First-principles data

At the optB88-vdW//rev-vdW-DF2 level, the dissociation of Mo(N(CH3)2)4* into Mo(CH3NCH2)(N(CH3)2)3* and H* on Mo(110) with 14.3 preadsorbed Si atoms per nm² (1.75 nm² cell) (remark: the same calculation in rev-vdW-DF2 missed its lab check on clean surfaces' barriers; it binds differently on the clean surface; the clean surface's cell may differ in width) shows an energy of the transition state less that on the clean surface, both relative to the gas of 2.69 eV.